{"formula": "Mg3Te2Se", "sg": "Cc", "case": "self-trapped hole", "xc": "r²SCAN+rVV10", "trapping energy [eV]": 0.09, "Et − Ev [eV]": 0.36, "lattice deformation energy [eV]": 0.27}
{"formula": "ruarsite (RuAsS)", "sg": "P21/c", "case": "(001) surface, ending in As over S, from the bulk band edges", "xc": "r²SCAN", "E_vac − E_CBM [eV]": 4.40}
{"formula": "chalcopyrite AgGaSe2", "sg": "I-42d", "case": "Si on Ga's site, in the growth that favours it most", "xc": "r²SCAN with HSE06 band edges", "remark": "further charges may be stable", "midgap formation energy [eV]": 0.31}
{"formula": "Sr₃GeN₃ (0001)", "sg": "R-3", "case": "3 Sr termination above Ge", "xc": "r²SCAN", "out-of-plane displacement of outer strontium atoms (positive away from the slab centre) [Å]": -0.14}